First-principles data

Formula  System  Method  Remark  C_Q (e²qQ/h) of ²H [MHz]  Asymmetry parameter η of the electric field gradient tensor
amorphous ternary oxide containing indium and gallium in a mole ratio of 1 to 5  H atom (neighbours Ga at 1.53 Å (which has 3 O); nearest O at 2.33 and 2.76 Å) at interstitial H (charge -1; as H on metal; nearest metals Ga at 1.5 Å, Ga at 2.7 Å, Ga at 2.9 Å, In at 3.2 Å and Ga at 3.3 Å)  LAK on r²SCAN geometries  such values missed their lab check, which had only other elements; a learned potential made the glass; usually not the lowest form at this charge; includes a lasting rearrangement of the glass  0.082  0.06
amorphous In-Ga-Zn oxide (In:Ga:Zn = 3:2:1)  H atom (neighbours In at 1.77 Å (which has 4 O); nearest O at 2.64 and 2.75 Å) at an O vacancy holding one H (charge -1; as H on metal; the missing O was bonded to 2 In, 1 Ga and 1 Zn; nearest metals Ga at 1.6 Å, In at 2.1 Å, In at 2.2 Å, Zn at 2.9 Å and Zn at 3.0 Å)  r2SCAN  such values missed their lab check, which had only other elements; a learned potential made the glass; it may ionize in a larger cell; metals trap two of the electrons, and in HSE06 such forms are almost never as stable as charge +1  0.051  0.03